r2SCAN+U predicts that a (001) slab of BiMnO(AsO4) [P-1] (a half layer of O termination above Mn) has a μ_loc (topmost Mn atoms) of 3.97 μ_B.
r²SCAN gives a (001)-oriented LaFe2P2 surface [I4/mmm] (a half layer of La termination above P) a μ_loc (topmost Fe atoms) of 2.35 μ_B.